Computed values

Ba₂Zn₂Sb₂O (P6₃/mmc) | r²SCAN+SOC | energy separation of the spin-split valence bands: 0.00 meV | valence-band spin-splitting coefficient α: 0.00 eV Å | spin-orbit-induced spin splitting in the conduction band: 0.00 meV | conduction-band spin-splitting constant α: 0.00 eV Å
TaAl₇ (Fm3̄m) | r²SCAN | ε2^inter(0.5 eV): 253 | ε2^inter(0.75 eV): 195 | ε2^inter(1 eV): 71 | ε2^inter(1.25 eV): 36 | ε2^inter(1.5 eV): 28 | ε2^inter(2 eV): 20
ScHf2Al2 (P4/mbm) | r²SCAN | Bader volume averaged over Sc sites: 13.3 Å3 | Bader volume averaged over Hf sites: 20.9 Å3 | Bader volume averaged over Al sites: 22.7 Å3
Li₂PaSe₃ (Immm) | r²SCAN | mean atomic volume: 23 Å³ per atom
Gd6BCl12 (R-3) | r²SCAN+rVV10 | magnetisation μ0M: 0.98 T
Sr₅Cr₃O₁₂F (P6₃) | r²SCAN+U | zz component of the Cr electric-field-gradient tensor in its principal axis system: 9.05 ×10²¹ V/m² | chromium electric field gradient (EFG) asymmetry parameter: 0.45 | magnitude of the Cr quadrupole coupling constant: 32.8 MHz | Cr NQR frequency ν_NQR (highest line): 17.0 MHz | zz component of the F electric-field-gradient tensor in its principal axis system: -0.91 ×10²¹ V/m² | fluorine electric field gradient (EFG) asymmetry parameter: 0.00
TaCo₅Ga₄ (P4/mmm) | r²SCAN | zz component of the Ta electric-field-gradient tensor in its principal axis system: -7.47 ×10²¹ V/m² | tantalum electric field gradient (EFG) asymmetry parameter: 0.91 | magnitude of the Ta quadrupole coupling constant: 573 MHz | Ta NQR frequency ν_NQR (highest line): 112 MHz
CuAg₁₂Au₅ (C2/m) | r²SCAN | calculated VBM–CBM gap: 0.0 eV